First-principles data

When CdHgBr₂I₂ (Pmm2) is calculated with PBE+D3(BJ)+SOC, the E_f is -0.86 eV/atom.

When Hf2CN (Pm) is calculated with optB86b-vdW (remark: doubtful: it includes the strain energy of another functional's geometry), the E_f is -1.59 eV/atom.